Computed values

Formula  Symmetry  System  Method  Result
Ta2ReN  R-3m  -  DFT (r2SCAN)  shear modulus 117 GPa; Young's modulus E 313 GPa
Nb₆Si₂O₁₁  #12  (2 0 1̄) surface  DFT (r2SCAN)  work function φ 3.53 eV